Within r2SCAN, the (10-2) surface of SrLaNiRuO6 (space group Pc) (remark: may be polar) is found to have a surface energy of 1.4 J m-2.
Within r²SCAN+rVV10, the (11-21) face of hexagonal Li2BaAu3 (space group P6/mmm, hexagonal) is found to have a surface energy of 0.7 J m-2.